compound  space group  case  functional  result  measured
rhombohedral Nb3CrC3  R3m, No. 160  +1.5% isotropic strain within the (0001) plane  WC  DOS near E_F (about ±0.2 eV) 0.378 states/eV per atom  -
Ca2Au4GaGe3  P-4m2  -  PBEsol+SOC  DOS near E_F (about ±0.2 eV) 0.399 states/eV per atom  -
rhombohedral Y2Hf2Rh3  R-3m, No. 166  -  r²SCAN  DOS near E_F (about ±0.2 eV) 0.458 states/eV per atom  -
orthorhombic Rh5Cu2  Immm, No. 71  uniaxial [001] strain of +2.4%  HSE12s  DOS near E_F (about ±0.2 eV) 0.710 states/eV per atom; total energy per atom referenced to zero strain 5.280 meV per atom; uniaxial stress (tension positive) 5.227 GPa  -
HfZr2NiSi4  Pm  -  MS2  DOS near E_F (about ±0.2 eV) 0.524 states/eV per atom  -
cubic Zr3Mo5  Im-3m, No. 229  -  LDA  DOS near E_F (about ±0.2 eV) 1.137 states/eV per atom  -
CmPt2  Fd-3m  -  r²SCAN  DOS near E_F (about ±0.2 eV) 0.390 states/eV per atom; spin polarisation near the Fermi level 21.45 %; maximum spin magnetic moment on a single atom 6.587 Bohr magnetons  -
tetragonal HfTa2Ge2  P4/mbm, No. 127  uniaxial [110] strain of -1%  r²SCAN+SOC  DOS near E_F (about ±0.2 eV) 0.220 states/eV per atom  -
delafossite PdCoO2  R-3m, No. 166  +1.5% [1-100]/[0001] shear strain  rev-vdW-DF2  DOS near E_F (about ±0.2 eV) 0.180 states/eV per atom; mean magnitude of the group velocity on the Fermi surface 4.830 10⁵ m/s; total energy per atom referenced to zero strain 0.399 meV per atom; stress in shear 0.819 GPa  -
TiAl3-type VPt3  -  uniaxial [001] strain of -2%  GGA-PBEsol  DOS near E_F (about ±0.2 eV) 0.952 states/eV per atom; mean magnitude of the group velocity on the Fermi surface 2.939 10⁵ m/s; spin polarisation near the Fermi level 20.63 %; maximum spin magnetic moment on a single atom 0.329 Bohr magnetons; total energy per atom referenced to zero strain 3.917 meV per atom; uniaxial stress (tension positive) -4.304 GPa  unstrained VPt3 (phase not stated): ordered moment = 1 μB (for V, 1.7 K, atomically ordered)
hexagonal V2GaB  P63/mmc, No. 194  -  BEEF-vdW  DOS near E_F (about ±0.2 eV) 0.386 states/eV per atom  -
Pt2AgCu4  R3m  -  BEEF-vdW  DOS near E_F (about ±0.2 eV) 0.340 states/eV per atom  -